First-principles data

* intermediate in the aqueous cleavage of the Si-H bond of SiF3-H by water (helped by H3PO4), 3 further explicit waters, etchant at 1 mol/L, associative path; at this point: adduct: ωB97M-V/SMD//B3LYP-D4 Si-H Wiberg bond order (bond to the leaving group) 0.83, intrinsic atomic orbital charge on the central Si 1.75 e, intrinsic atomic orbital charge on the leaving H -0.23 e, Si-O Wiberg bond order (new bond) 0.67
* the second transition state in the aqueous oxidation of the Si-H bond of Si(OSiH3)2(SiH3)-H (a cluster model of silicon's native oxide) by H2O2 with NH3, 3 further explicit waters, etchant at 1 mol/L, its parts already together, multistep oxidation; at this point: H-O forms, Si-H breaks, O-O breaks and H transfer: ωB97M-V/SMD//B3LYP-D4 (remark: probably too high, as this functional overestimates saddles with a long O-O bond) Si-H Wiberg bond order (bond to the leaving group) 0.49, intrinsic atomic orbital charge on the central Si 1.31 e, intrinsic atomic orbital charge on the leaving H -0.17 e
* first transition state in the aqueous oxidation of the Si-H bond of SiF3-H by H2O2 with HF, 3 further explicit waters, etchant at 1 mol/L, its parts already together, multistep oxidation; at this point: Si-O forms and H transfer: ωB97M-V/SMD//B3LYP-D4 Si-H Wiberg bond order (bond to the leaving group) 0.85, intrinsic atomic orbital charge on the central Si 1.80 e, intrinsic atomic orbital charge on the leaving H -0.21 e, Si-O Wiberg bond order (forming bond) 0.28
* first transition state in the aqueous cleavage of the Si-H bond of SiH2(GeH3)-H (a cluster model of SiGe) by F⁻ with NH4⁺, 3 further explicit waters, etchant at 1 mol/L, its parts already together, associative path; at this point: Si-F forms: ωB97M-V/SMD//B3LYP-D4 Si-H Wiberg bond order (bond to the leaving group) 0.94, intrinsic atomic orbital charge on the central Si 0.51 e, intrinsic atomic orbital charge on the leaving H -0.15 e, Si-F Wiberg bond order (forming bond) 0.14
* transition state in the aqueous oxidation of the Si-H bond of SiH(CH3)2-H (a cluster model of hydrogen-rich SiC or SiCO) by peracetic acid, 3 further explicit waters, etchant at 1 mol/L, one-step oxidation; at this point: Si-O forms, H-O forms, Si-H breaks, O-O breaks and 2 H transfers: ωB97M-V/SMD//B3LYP-D4 (remark: probably too high, as this functional overestimates saddles with a long O-O bond) Si-H Wiberg bond order (bond to the leaving group) 0.61, intrinsic atomic orbital charge on the central Si 1.11 e, intrinsic atomic orbital charge on the leaving H -0.06 e, Si-O Wiberg bond order (forming bond) 0.10
* transition state in the aqueous oxidation of the Si-H bond of Si(GeH3)3-H (a cluster model of SiGe) by H2O2 with HCl, 3 further explicit waters, etchant at 1 mol/L, its parts already together, one-step oxidation; at this point: Si-O forms, H-O forms, Si-H breaks, O-O breaks and H transfer: ωB97M-V/SMD//B3LYP-D4 (remark: probably too high, as this functional overestimates saddles with a long O-O bond) Si-H Wiberg bond order (bond to the leaving group) 0.69, intrinsic atomic orbital charge on the central Si 0.18 e, intrinsic atomic orbital charge on the leaving H -0.02 e, Si-O Wiberg bond order (forming bond) 0.10
* second transition state in the aqueous cleavage of the Si-H bond of Si(SiH3)(OH)2-H (a cluster model of silicon) by water (helped by H3PO4), 3 further explicit waters, etchant at 1 mol/L, associative path; at this point: Si-H breaks and H transfer: ωB97M-V/SMD//B3LYP-D4 Si-H Wiberg bond order (bond to the leaving group) 0.43, intrinsic atomic orbital charge on the central Si 1.39 e, intrinsic atomic orbital charge on the leaving H -0.30 e
* second intermediate in the aqueous oxidation of the Si-H bond of SiH2(NH2)-H (a cluster model of hydrogen-rich nitride or polysilazane) by HO2⁻, 3 further explicit waters, etchant at 1 mol/L, multistep oxidation; at this point: adduct: ωB97M-V/SMD//B3LYP-D4 Si-H Wiberg bond order (bond to the leaving group) 0.89, intrinsic atomic orbital charge on the central Si 0.98 e, intrinsic atomic orbital charge on the leaving H -0.20 e, Si-O Wiberg bond order (new bond) 0.58